When BaPbSn2O6 (Amm2) (+0.5% biaxial strain in the (001) plane) is calculated with DFT (PBEsol), the average electron effective mass is 0.23 m_e.
When cubic SrTiO3 (Pm-3m) (at 6 GPa) is calculated with DFT (PBEsol), the average electron effective mass is 0.52 m_e. In the lab, SrTiO3 (Pm-3m) shows an electron mass of 1.3 m_e (density-of-states, degenerate n-type, Schottky barrier tunnelling).
When orthorhombic HfO$_{8}$Ti$_{3}$ (Cmmm) is calculated with DFT (PBEsol) (remark: doubtful), the average electron effective mass is 0.99 m_e.
When GeSiS2Se2 (C2) is calculated with PW91, the average electron effective mass is 0.49 m_e.
We ran DFT (LDA) on tetragonal strontium aluminum niobate (P4/mmm) ((100) biaxial strain, ε = -1%) and found that its average electron effective mass is 0.39 m_e.
When GaAl4As5 (Cm) (-1% uniaxial strain along [001]) is calculated with mBJ (remark: doubtful), the average electron effective mass is 0.37 m_e.
We ran DFT (LDA) on orthorhombic Al$_{4}$AsP$_{3}$ (Amm2) (uniaxial strain ∥ [010]: -1.2%) and found that its average electron effective mass is 0.30 m_e.
We ran DFT (PBEsol) on high quartz (silicon dioxide) ((0001) biaxial strain, ε = +3%) and found that its average electron effective mass is 0.52 m_e. Measurements on SiO2 (amorphous) find an electron mass of 0.5 m_e (film, tunnelling effective mass, thermally grown thin oxide, Fowler-Nordheim tunnelling).
When rhombohedral Se$_{3}$TeZn$_{4}$ (R3m) is calculated with DFT (PBEsol), the average electron effective mass is 0.08 m_e.
We ran rVV10 on monoclinic S$_{2}$SeSn$_{4}$Te (Pm) and found that its average electron effective mass is 0.33 m_e.
We ran DFT (PBE) on GaAlBP3 (P3m1) (remark: doubtful) and found that its average electron effective mass is 0.24 m_e.
We ran DFT (PBE) on rhombohedral indium gallium zinc oxide (R3m) (uniaxial strain ∥ [0001]: +3%) and found that its average electron effective mass is 0.19 m_e. In the lab, unstrained InGaZnO4 (amorphous) shows an electron mass of 0.34 m_e.
When AlInGa2S6 (R3) (+5.4% shear strain between [0001] and [1-100]) is calculated with PBE+D3(BJ), the average electron effective mass is 0.12 m_e.
When vacancy-ordered double perovskite Rb2SnBr6 (Fm-3m) (+1% biaxial strain in the (110) plane) is calculated with GLLB-SC, the average electron effective mass is 0.49 m_e.
We ran DFT (LDA) on rhombohedral InO$_{4}$ScZn (R3m) ((0001) biaxial strain, ε = +1%) and found that its average electron effective mass is 0.26 m_e.
When monoclinic CrH$_{2}$InO$_{4}$ (Pm) is calculated with DFT (PBE) (remark: doubtful), the average electron effective mass is 1.74 m_e.
We ran DFT (PBE) on trigonal Al$_{5}$GaIn$_{2}$N$_{8}$ (P3m1) ((0001) biaxial strain, ε = +0.8%) and found that its average electron effective mass is 0.23 m_e.
We ran DFT (PBEsol) on hexagonal LiMgP (P$\bar{6}$2m) (remark: doubtful: the gap is so narrow that the bands may be inverted) and found that its average electron effective mass is 0.30 m_e.
We ran DFT (PBE) on monoclinic F$_{3}$La$_{4}$N$_{3}$ (P2/m) ((001) biaxial strain, ε = -3%) and found that its average electron effective mass is 0.65 m_e.
We ran TPSS on orthorhombic GeSc$_{2}$Te$_{4}$ (Cccm) (remark: doubtful: the gap is so narrow that the bands may be inverted) and found that its average electron effective mass is 0.34 m_e.
When cubic Ge$_{3}$Si$_{5}$ (P$\bar{4}$3m) ((111) biaxial strain, ε = +2.4%) is calculated with revPBE, the average electron effective mass is 0.14 m_e.
We ran DFT (r2SCAN) on monoclinic CdGe$_{2}$O$_{7}$Sn (C2) and found that its average electron effective mass is 0.27 m_e.
We ran DFT (PBEsol) on ferroelectric LN (R3c) (under 1.5 GPa pressure) (remark: doubtful) and found that its average electron effective mass is 1.06 m_e.
When Pb2HfTiO6 (P4/mmm) is calculated with DFT (LDA) (remark: doubtful), the average electron effective mass is 0.73 m_e.